Computed values

Within r2SCAN ΔSCF on r2SCAN+rVV10 geometries, a C atom (in C6H16HfN2; bonded to 3 H and N; C-N 1.47 Å) of reacted Hf(NEtMe)4 (split into C6H16HfN2 (on O and Si) and 2 × C3H8N (on Si)) on dehydrated amorphous SiO₂ with strained, exposed Si sites and 1.4 free OH/nm² (coverage 0.69 per nm²) (remark: not checked against measurements; one small patch, and a learned potential made the glass; the surface is metastable, as it has a lower form; other products may be lower) is found to have a C 1s core-level shift (CLS) vs. C bonded to 3 H and N in gas-phase TEMAH, averaged over 4 such atoms of -0.17 eV, a ΔEIS(C 1s) relative to C bonded to 3 H and N in gaseous Hf(NEtMe)4, averaged over 4 such atoms of 0.51 eV and a final-state relaxation contribution to the C 1s BE shift with respect to C bonded to 3 H and N in the gas-phase tetrakis(ethylmethylamido)hafnium molecule, averaged over 4 such atoms of -0.68 eV.
Within r2SCAN ΔSCF on r2SCAN+rVV10 geometries, a C atom (in C7H9; bonded to H and 2 C; C-C 1.39 to 1.40 Å) of the adsorbed product of the step Ru(EtCp)2 → Ru(EtCp)* + EtCp* on Ir(111) slab with a p(2×2) array of O adatoms in threefold fcc positions (¼ monolayer) (coverage 0.98 per nm²) (remark: not checked against measurements; the product may have lower forms) is found to have a core-level C 1s binding-energy shift (relative to C bonded to H, 2 C and Ru in gaseous Ru(EtCp)2, the lower in binding energy of 2 such, after adding the adsorbate-free surface's work function) of -0.30 eV, an initial-state part of the C 1s shift (relative to C bonded to H, 2 C and Ru in gaseous Ru(EtCp)2, the lower in binding energy of 2 such, after adding the adsorbate-free surface's work function) of 1.79 eV and a final-state (screening) part of the C 1s shift (relative to C bonded to H, 2 C and Ru in gaseous Ru(EtCp)2, the lower in binding energy of 2 such, after adding the adsorbate-free surface's work function) of -2.09 eV.
A C atom (in C5H14NSi; bonded to 2 H and N, and to 3 Ti of the surface) of reacted SiMe3(NMe2) (split into C5H14NSi (on Ti) and H (on Ti)) on clean (0001) surface of titanium (coverage 0.84 per nm²) was studied in RPBE ΔSCF on r2SCAN+rVV10 geometries (remark: not checked against measurements; other products may be lower), where its core-level C 1s binding-energy shift (relative to C bonded to 3 H and N in gaseous SiMe3(NMe2), after adding the adsorbate-free surface's work function) equals -1.70 eV.
A C atom (bonded to 3 H and P; one of 3 alike) of gaseous trimethylphosphine (PMe3) (isolated molecule) was studied in CCSD(T) with a fixed core hole on r2SCAN+rVV10 geometries, where its ΔBE(C 1s) vs. gas-phase CH₄ (reference C bonded to 4 H) equals -0.56 eV.